Within GGA-PBEsol, the band of the bend of OH bonded to Si (mixed with the Si-O stretch of OH bonded to Si; motion of the slab's own bonds; one mode per cell) at the reacting site before the step O-SiMe3* + SiH2(NEt2)2 → O-SiH2(NEt2)* + SiMe3(NEt2) (earlier: SiMe3(NMe2) binds at O-H and loses NMe2 as HNMe2) on α-cristobalite SiO₂(101) surface with 4.9 single silanol groups per nm² (computational cell 1.6 nm² in area) (remark: such values missed their lab check in r2SCAN+rVV10) is found to have a harmonic frequency of 988 cm-1. A pair made of scandium on the hafnium site and tantalum on the hafnium site in o-HfO₂ in No. 29 (charge +1, spin 1/2, about C1 symmetry, nucleus: Sc with 7 O at 2.10 to 2.30 Å, part of the defect, 2.15 Å from the atom with the most spin) was studied in DD-PBE0 on HSE06 geometries (remark: not checked against measurements; the electron may be partly the host's own), where its scandium-45 quadrupole coupling constant (QCC) equals -18.0 MHz.